Compound & Case & Functional & Remark & ⁷¹Ga QCC (C_Q) [MHz] \\
\hline
InGaZnO$_4$ quenched into the amorphous state at 270 K ps⁻¹ & Ga atom (bonded to 4 O; 3.82 Å from the defect) at interstitial H (charge +1; as a hydroxyl; nearest metals Ga at 2.4 Å, Zn at 2.6 Å, Ga at 2.6 Å, In at 2.7 Å and In at 2.7 Å) & LAK on r2SCAN geometries & such values missed their lab check; a learned potential made the glass & 15.5 \\